compound; space group; case; functional; remark; result
H loss from cyclo[C(CH2)CCCCHCH]* to the surface, giving cyclo[C(CH)CCCCHCH]* + H*, on Ru(10-15); -; -; RPBE//rev-vdW-DF2; not checked against measurements; reaction energy (each species adsorbed separately) 0.21 eV
amorphous InGaZnO4 of low density (5.24 g/cm³); -; "O atom (bonded to 2 In and 2 Zn; 3.01 Å from the defect) at an O vacancy holding one H (charge -1; as H on metal; the missing O was bonded to 2 In and 1 Ga; nearest metals In at 1.6 Å, In at 2.0 Å, In at 2.9 Å, In at 3.5 Å and Ga at 3.5 Å)"; HSE06 on r²SCAN geometries; "such values missed their lab check; a learned potential made the glass; metals trap two of the electrons, and in HSE06 such forms are almost never as stable as charge +1"; quadrupole coupling C_Q of ¹⁷O 3.89 MHz
alpha-cristobalite SiO2 (101) surface, single silanol coverage 4.9 /nm²; -; "reaction O-SiH3* + NH3 → O-SiH2(NH2)* + H2 (co-reactant's ligand exchange; following O-H* + SiH3(NiPr2) → O-SiH3* + HNiPr2; the grafted Si is bonded to one O of the surface), 1.63 nm² simulation cell"; r²SCAN+rVV10; -; "Bader charge of the reacting O atom at the transition state -1.50 e; Bader charge of the reacting Si atom at the transition state 3.02 e; Bader charge of the reacting N atom at the transition state -1.42 e"
monoclinic hafnia; -; gold atom occupying a hafnium lattice site (AuHf), charge +2, spin 1/2, about C1 symmetry, nucleus: Hf with 7 O at 2.01 to 2.29 Å, 2.19 Å from the atom with the most spin, mean of 2 alike; DFT-HSE06; -; "net spin on the atom (in its Voronoi cell) -0.010 electrons; net p spin on the atom (in its PAW sphere) -0.001 electrons; net d spin on the atom (in its PAW sphere) -0.009 electrons"
indium gallium oxide (amorphous, 1 In per 1 Ga); -; "O atom (bonded to 1 In and 2 Ga; 3.20 Å from the defect) at an O vacancy holding two H (charge 0; as two H on metals; the missing O was bonded to 1 In and 2 Ga; nearest metals Ga at 1.9 Å, Ga at 2.0 Å, In at 2.2 Å, In at 3.2 Å and Ga at 3.2 Å)"; DFT-r2SCAN; "not checked against measurements; a learned potential made the glass; with the core hole its sign may differ"; "initial-state O 1s binding-energy shift (relative to its element's mean in the defect-free film) -0.63 eV; initial-state O 1s binding-energy shift (relative to the same atom without the defect) -0.02 eV"
fourth transition state in the aqueous oxidation of the Ge-Si bond of Ge(SiH3)(OH)2-SiH3 (a cluster model of SiGe) by HO2⁻; -; "3 further explicit waters, etchant at 1 mol/L, multistep oxidation; at this point: Ge-O forms and O-O breaks"; ωB97M-V/SMD//B3LYP-D4; -; "Ge-Si Wiberg bond order (bond to the leaving group) 0.24; intrinsic atomic orbital charge on the central Ge 0.55 e; intrinsic atomic orbital charge on the leaving Si 0.91 e; Ge-O Wiberg bond order (forming bond) 0.15"
polar Pca2₁ phase of Hf0.5Zr0.5O2 with 18.8 cat.% Ce; -; zero stress, one Hf13Zr13Ce6O64 SQS supercell, coherent switching path through the t-phase; r²SCAN+rVV10; "this method missed its lab check; real films switch at far lower fields"; "intrinsic coercive field from the path's steepest slope (forward) 6.9 MV/cm; intrinsic coercive field from the path's steepest slope (backward) 6.4 MV/cm"
Mo (110), bare; -; "tetrakis(dimethylamido)hafnium adsorbed on a full inhibitor layer of (dimethylamino)trimethylsilane (bound by SiMe3(NMe2) → SiC5H14N* + ½ H2; 2.0 per nm²), less one molecule per cell,, 1.54 nm² periodic slab model"; transition-state theory on optB88-vdW//r²SCAN+rVV10; "not checked against measurements; with estimated vibrations"; "Arrhenius activation energy of molecular desorption (250 °C) 2.28 eV; log10 of the rate constant of molecular desorption in s⁻¹ (150 °C) -4.1; log10 of the rate constant of molecular desorption in s⁻¹ (250 °C) 1.1; log10 of the rate constant of molecular desorption in s⁻¹ (350 °C) 4.6"
zinc-blende GeSi; F-43m; niobium atom occupying a silicon lattice site (NbSi), ordered model, q = -1, spin moment 2 μB; DFT-PBEsol; from a small supercell, whose images affect the defect strongly; on-site force constant of Nb (in any direction) 13.5 eV/Å²
amorphous Si3N4 with 4.3 NH2 and 4.3 NH per nm²; -; "reaction N-H* + MoO2(acac)2 → N-MoO2(acac)* + Hacac (MoO2(acac)2 = bis(acetylacetonato)dioxomolybdenum) at a full inhibitor layer of acetic acid (bound by AcOH + NH2* → C2H3O2* + NH3; 4.3 per nm²), less one molecule per cell,, 1.16 nm² cell, gas at 10 Pa"; transition-state theory on r²SCAN+rVV10; "not checked against measurements; its edge-sharing tetrahedra may be unusually reactive; one patch of a glass that a learned potential made; the slab has a lower form; with estimated vibrations"; "log10 of the reverse rate constant in s⁻¹ (250 °C) 3.1; log10 of the reaction probability per collision (250 °C) -11.2"
electron-induced heterolytic cleavage LaCl3(OH2) → LaCl2(OH2)⁺ + Cl⁻ in the gas phase; -; -; B2GP-PLYP-D3(BJ)//ωB97X-D3(BJ); not checked against measurements; thermochemical threshold energy at 0 K 7.32 eV
clean (010)-oriented NiSi surface (Pnma convention, b shorter than a and c); -; "C atom (bonded to 3 H and Si; one of 3 alike) of intact adsorbed SiHMe3, θ = 0.89 nm⁻²"; r²SCAN+rVV10; "the thin slab distorts; the surface is metastable, as it has a lower form"; "bond length C-H 1.09 Å; bond length C-Si 1.86 Å; height above the adsorbate-free surface's top heavy atom 3.9 Å"
zinc-blende InP; F-43m; interstitial Al, in the lowest form on its migration path; DFT-r2SCAN; this method missed its lab check; isotropic principal value of the elastic dipole (positive if it expands the crystal) (charge +3, Fermi level at the valence band top) 10.3 eV
Si2N2O in non-crystalline form; -; reaction Si-O + HCl → Si-Cl + H-O of one molecule with one Si-O bond, average of 2 typical bonds; rev-vdW-DF2 on r²SCAN+rVV10 geometries; "barely checked against measurements; a learned potential made the glass; probably about 0.2 eV too low, to judge by coupled cluster on molecules; many such bonds gave no path; the molecule may have easier ways to react; at some sites the attacked bond doesn't fully break"; "transition-state energy (relative to the free gas and the empty glass) 2.95 eV; activation barrier (from the molecule's lowest state beside the bond) 1.96 eV"
the reaction cyclo[C(CH2CH3)(SiI3)CHCHCHCH]* → (EtCp)* + SiI3* on Si-terminated NiSi2(111); -; -; RPBE//rev-vdW-DF2; the reactant is unbound in this method, so this means little; activation barrier from the adsorbed reactant 0.77 eV
wurtzite Al0.75Sc0.25N with Mg on 2.08% of the cation sites and Hf on 2.08% of the cation sites; -; stress-free, one quasi-random Al34Sc12HfMgN48 cell; DFT (LDA); -; longitudinal sound speed along c at open circuit 8.74 km/s
water attack on the SiN_x model cluster Si(OH)3-NH2 in the aqueous phase with rupture of the Si–N bond; -; 1 further explicit water, in pure water, associative path; r²SCAN-D4/SMD//B3LYP-D4; this method missed its lab check; "Gibbs energy of the reactant complex relative to the separated reactants (25 °C) 5.6 kJ/mol; Gibbs energy of the first transition state relative to the separated reactants (Si-O forms and 2 H transfers, 25 °C) 47.7 kJ/mol; Gibbs energy of the intermediate relative to the separated reactants (adduct, 25 °C) -12.5 kJ/mol; Gibbs energy of the second transition state relative to the separated reactants (Si-N breaks, 25 °C) -2.6 kJ/mol; Gibbs energy of the product complex relative to the separated reactants (25 °C) -44.9 kJ/mol"
[Sn(C2H4NO2)(OH)3(H2O)] (solvent: water); -; "octahedral, singlet, ligand bound by 1 amine N and 1 carboxyl O; ligand, in any protonation state: glycinate"; ωB97M-V/SMD//B3LYP-D4 with 12 explicit outer waters; -; total intrinsic atomic orbital charge on the outer waters -0.06 e
O vacancy holding two H in amorphous In-Zn oxide (In:Zn = 1:1); -; EF at the CBM, chemical potentials referenced to ½O2 and ½H2; DFT-HSE06; "a learned potential made the glass; not checked against measurements"; "standard deviation over sites of the formation energy (charge +2) 0.21 eV; standard deviation over sites of the formation energy (charge 0) 0.48 eV"
single Ru adatom on bare C54-TiSi2(001); -; surface reaction allowed; r²SCAN+rVV10; "this method missed its lab check; may include a change of the surface itself; it reacts with the surface, and a lower structure may well be missing; the thin slab distorts; the surface is metastable, as it has a lower form"; binding energy against the free atom (positive if bound) 7.46 eV
the reaction Al(CH3)3Cl* + TaCl4* → Al(CH3)2Cl* + Ta(CH3)Cl4* on Al-terminated Al3Ta(110); -; -; optB88-vdW//rev-vdW-DF2; "the same calculation in rev-vdW-DF2 missed its lab check; the program warned about an electronic state"; activation barrier from the separately adsorbed reactants 1.33 eV
diamond cubic silicon; Fd-3m; complex formed by substitutional gallium and substitutional gallium (GaSi–GaSi), charge -1, spin 1/2, about D3d symmetry, nucleus: Si with 4 Si at 2.35 to 2.36 Å, 5.87 Å from the atom with the most spin, mean of 6 alike; r²SCAN on HSE06 geometries; the isotropic part lacks core polarization; "isotropic ²⁹Si hyperfine coupling a -8.84 MHz; axial ²⁹Si hyperfine coupling b (A∥ = a + 2b) -1.63 MHz"
anatase titania; I4_1/amd; carbon atom occupying an oxygen lattice site (CO), chemical potentials referenced to the elemental phases; DFT-HSE06; "an unsure finite-size correction; not checked against measurements"; "formation energy with Fermi level in mid gap -1.34 eV; most stable charge with Fermi level in mid gap 6 e; formation energy with Fermi level at valence band top (charge +6) -12.39 eV"
polar orthorhombic (Pca2_1) ZrO2, Al on 6.25% of cation sites, Ga on 6.25% of cation sites, compensating O vacancies on 3.12% of O sites; -; fully relaxed (zero stress), one Zr28Al2Ga2O62 SQS realization, single ferroelectric domain, Voigt axes 1 ∥ long lattice vector and 3 ∥ P counted from fluorite; r²SCAN+rVV10; "not checked against measurements; the polar phase is strongly distorted"; "piezoelectric constant d33 -2.0 pm/V; piezoelectric constant d31 1.0 pm/V; piezoelectric constant d32 -3.7 pm/V; piezoelectric constant d15 -1.6 pm/V; piezoelectric constant d24 13.7 pm/V; piezoelectric constant d33,f of a clamped film (along c) -3.25 pm/V"